Crystal & Symmetry & Case & observed & Method & Remark & Result \\
\hline
Pb2SnSTe2 & Cm & - & - & r2SCAN meta-GGA & doubtful: the cells may differ in a second way, such as a distortion that only some of them made, so their differences needn't come from the stated change & highest zone-centre vibration of the computed cell 185.8 cm⁻¹ \\
K$_{2}$IClF$_{2}$ & I4mm, No. 107 & - & - & SevenNet-0 (machine-learned potential) & - & highest zone-centre vibration of the computed cell 336.8 cm⁻¹ \\
Ir$_{2}$CuMg & Cmm2, No. 35 & - & - & PET-OMAD-S (machine-learned potential) & - & highest zone-centre vibration of the computed cell 341.7 cm⁻¹ \\
AlIn$_{3}$PAs$_{3}$ & Cm, No. 8 & - & - & PET-OMat-S (machine-learned potential) & - & highest zone-centre vibration of the computed cell 243.0 cm⁻¹; energy of mixing from In4PAs3 and Al4PAs3 in the C2/m structure 11.92 meV/atom \\
Ca$_{2}$Ti$_{2}$SnSiO$_{10}$ & C2, No. 5 & - & - & MACE-MPA-0 (machine-learned potential) & - & highest zone-centre vibration of the computed cell 886.5 cm⁻¹ \\
cubic Li3Bi & Fm-3m & - & - & DFT (PBEsol) & - & highest zone-centre vibration of the computed cell 323.3 cm⁻¹ \\
RbKNaTiOF5 & Imm2 & - & - & r2SCAN meta-GGA & - & highest zone-centre vibration of the computed cell 882.0 cm⁻¹ \\
Ag2Al2TeSe3 & Pm & - & - & r2SCAN meta-GGA & - & highest zone-centre vibration of the computed cell 426.1 cm⁻¹; energy of mixing from AgAlTe2 and AgAlSe2 in the Pmn21 structure 11.35 meV/atom \\
LaNbO$_{4}$ (lanthanum niobate) & Cmc2$_{1}$, No. 36 & - & - & r2SCAN meta-GGA & - & highest zone-centre vibration of the computed cell 803.7 cm⁻¹ \\
NaLa$_{2}$TaSO$_{5}$ & Pc, No. 7 & - & - & DFT (PBEsol) & - & highest zone-centre vibration of the computed cell 722.6 cm⁻¹; energy of mixing from NaLa2TaO6 and NaLa2TaS6 in the P21/c structure 26.04 meV/atom; hole mass (harmonic mean over directions) 1.850 m_e \\
HfTiSe$_{4}$ & Pmn2$_{1}$, No. 31 & - & - & MACE-MPA-0 (machine-learned potential) & - & highest zone-centre vibration of the computed cell 248.7 cm⁻¹ \\
MnTe (manganese telluride) & Cmc2$_{1}$, No. 36 & uniaxial strain ε = +0.8% along [100] & unstrained MnTe (NiAs type, P63/mmc): ordered moment = 5 μB (for Mn) & DFT (PBEsol) & - & highest zone-centre vibration of the computed cell 201.1 cm⁻¹; largest spin moment on one atom 4.127 μB \\